DFT results

Calculations on BeCuGaTe$_{3}$ (Cm) with HSE06 yield a mean distance from the Te site to its 4 nearest neighbours of 2.561 Å.